According to r2SCAN, Cl substituting for Al at the (101)[010] symmetric tilt grain boundary in θ-CuAl2 (substituting for Al 2.4 Å from the boundary plane, one solute atom per 0.92 nm²) (remark: not checked against measurements; a lower structure of the clean boundary exists; the solute relaxes over 1 Å off that site) has a segregation energy from a substitutional site in bulk CuAl2 (negative if bound) of -0.38 eV.